{"compound": "NiRuTe4", "space_group": "P21/c", "method": "r2SCAN meta-GGA", "unsigned quadrupole coupling constant (QCC) of Ru [MHz]": 52.1, "Ru NQR frequency ν_NQR (highest line) [MHz]": 15.5}
{"compound": "α-Na₃UO₄", "method": "HSE06 hybrid DFT", "max. abs. magnetic moment per U atom (within atomic spheres) [Bohr magnetons]": 0.85}
{"compound": "BaAg₁₀In₂", "space_group": "Fmmm", "method": "r2SCAN meta-GGA", "imaginary part of the interband dielectric function at 0.5 eV": 101, "imaginary part of the interband dielectric function at 0.75 eV": 70, "imaginary part of the interband dielectric function at 1 eV": 65, "imaginary part of the interband dielectric function at 1.25 eV": 39, "imaginary part of the interband dielectric function at 1.5 eV": 24, "imaginary part of the interband dielectric function at 2 eV": 10}
{"compound": "La₂Ti₂O₅S₂", "space_group": "I4/mmm", "method": "r2SCAN meta-GGA", "bandgap pressure coefficient αP [meV/GPa]": 7.4, "computed dE_g/d ln V [eV]": -0.90, "computed logarithmic volume derivative of the minimum direct bandgap [eV]": -0.90, "modulus of hydrostatic compression [GPa]": 122}
{"compound": "FeTh₈S₁₇", "space_group": "C2/m", "method": "r2SCAN meta-GGA", "NN Fe–S separation [Å]": 2.40, "NN Th–S separation [Å]": 2.80}
{"compound": "YCu₅Al", "space_group": "Pnma", "method": "r2SCAN meta-GGA", "orbital-resolved DOS at EF for Y 4d (eV⁻¹ per Y atom)": 0.81, "orbital-resolved DOS at EF for Cu 3d (eV⁻¹ per Cu atom)": 0.13, "orbital-resolved DOS at EF for Al 3p (eV⁻¹ per Al atom)": 0.74}
{"compound": "CsKUF6", "space_group": "P312", "method": "r²SCAN+U", "mean atomic volume [A^3/atom]": 24.9}
{"compound": "Sr₃Au₈Al₃", "space_group": "C2/m", "method": "r2SCAN meta-GGA", "L* value": 82, "a* (CIELAB colour)": 2, "CIE b*": 3, "C*ab": 4}
{"compound": "Rb₂MgIBr₃", "space_group": "Immm", "method": "HSE06 hybrid DFT", "computed E_gap [eV]": 4.46}
{"compound": "BaSr5Zn6", "space_group": "Cmmm", "method": "r2SCAN meta-GGA", "average Bader charge of Ba [e]": 1.00, "average Bader charge of Sr [e]": 1.23, "average Bader charge of Zn [e]": -1.19}
{"compound": "Ba(ClO₄)₂ (barium perchlorate)", "space_group": "Fddd", "method": "HSE06 hybrid DFT", "computed E_gap [eV]": 8.01}
{"compound": "C12H28Cl2CuN4O2", "space_group": "P-1", "method": "r²SCAN+rVV10", "N 2p PDOS per atom integrated over occupied states": 3.7, "N 2p-band center vs. VBM (occupied states) [eV]": -5.47, "H 1s PDOS per atom integrated over occupied states": 0.7, "H 1s-band center vs. VBM (occupied states) [eV]": -5.87, "Cu 3d PDOS per atom integrated over occupied states": 9.3, "Cu 3d-band center vs. VBM (occupied states) [eV]": -2.29}
{"compound": "C6H8CuIN2", "space_group": "P21/c", "method": "r²SCAN+rVV10", "electron effective mass m* [m0]": 3.10}
{"compound": "La₃Y₂Au₃", "space_group": "Immm", "method": "r2SCAN meta-GGA", "Vzz(Y) [×10²¹ V/m²]": 8.31, "asymmetry parameter of the electric field gradient at Y": 0.19}
{"compound": "C₈H₁₂BrNO₃", "space_group": "P1", "method": "r²SCAN+rVV10 shifted to the HSE06 gap", "long-wavelength refractive index": 1.66, "electronic part of the relative permittivity (εel)": 2.76, "refractive index at 589 nm": 1.69, "long-wavelength birefringence": 0.161, "birefringence Δn at 589 nm": 0.189, "Abbe's number": 36}
{"compound": "Y6Rh5Cu", "space_group": "Cmmm", "method": "r2SCAN meta-GGA", "orbital-resolved DOS at EF for Y 4d (eV⁻¹ per Y atom)": 0.43, "orbital-resolved DOS at EF for Rh 4d (eV⁻¹ per Rh atom)": 0.45, "orbital-resolved DOS at EF for Cu 3d (eV⁻¹ per Cu atom)": 0.11}
{"compound": "Tl₃Sc₃USe₈", "space_group": "R3̄m", "method": "r²SCAN+rVV10", "electron DOS effective mass [m0]": 6.6, "effective density of states at the conduction band edge at room temperature [per cm³]": 4.3e+20, "energy separation to the next conduction band of the same spin [eV]": 0.16, "hole effective mass [m0]": 1.2, "effective hole mass for density of states calculations [m0]": 0.85, "effective density of states for holes at room temperature [per cm³]": 2e+19}
{"compound": "YAu₄GaAl₂", "space_group": "R3̄m", "method": "r2SCAN meta-GGA", "plasma energy [eV]": 5.54, "square root of the mean-square Fermi velocity [×10⁵ m/s]": 8.72, "electrical resistivity times electron MFP [×10⁻¹⁶ Ω m²]": 14.7, "min. plasma freq. [eV]": 2.97, "highest plasma frequency ωp in any direction [eV]": 6.45, "product of bulk resistivity and mean free path (ρ0λ) along the optimal axis [×10⁻¹⁶ Ω m²]": 11.2}
{"compound": "MnH₂P₂O₇ (manganese dihydrogen pyrophosphate)", "space_group": "C2/c", "method": "r²SCAN+U", "hole effective mass at 16° from [101̄] [m0]": 2.3}
{"compound": "In₂(O₂)F₆", "space_group": "Fmmm", "method": "r²SCAN+rVV10", "Vzz(In) [×10²¹ V/m²]": -7.38, "asymmetry parameter of the electric field gradient at In": 0.82, "unsigned quadrupole coupling constant (QCC) of In [MHz]": 138, "In NQR frequency ν_NQR (highest line) [MHz]": 21.6, "Vzz(O) [×10²¹ V/m²]": 14.5, "asymmetry parameter of the electric field gradient at O": 0.03}
{"compound": "ZrTiCSb", "space_group": "P3̄m1", "method": "r2SCAN meta-GGA", "modulus of rigidity [GPa]": 50.2, "E [GPa]": 135, "negative ratio of transverse to axial strain": 0.34, "mass per unit volume [g cm⁻³]": 6.88, "modulus of hydrostatic compression [GPa]": 141, "universal anisotropy index A^U": 2.6}
{"compound": "Ir₄Pt", "space_group": "Immm", "method": "r2SCAN meta-GGA", "N(EF) with SOC [per eV per atom]": 0.97, "cohesive energy Ec including the spin-orbit interaction [eV per atom]": 6.10}
{"compound": "Sr2IrNbO6", "space_group": "Fm-3m", "method": "r²SCAN shifted to the HSE06 gap", "direct absorption edge (α = 10 μm⁻¹) [eV]": 3.88, "absorption coefficient at 589 nm from direct transitions [per μm]": 0.00, "ideal solar conversion efficiency of a 0.5 micron thick PV cell without phonon-assisted absorption [%]": 0.7}
{"compound": "VNiZn₂", "space_group": "P4mm", "method": "r2SCAN meta-GGA", "ΔEf [eV per atom]": -0.14}